Computed values

* wurtzite AlN alloyed with Ca and Si at 8.33% and 8.33% of the cation sites, respectively, (0001) film biaxially strained by -2%, one Al40Ca4Si4N48 SQS, P reversal in 48 f.u., lowest path found, path unconstrained: HSE06 on r²SCAN+rVV10 geometries theoretical band gap (at the transition state) 4.31 eV